First-principles data

trigonal Ge1 O8 Si3 (P3, #143), at p = 1.5 GPa / HSE06@PBE / theoretical direct gap Eg,dir 6.864 eV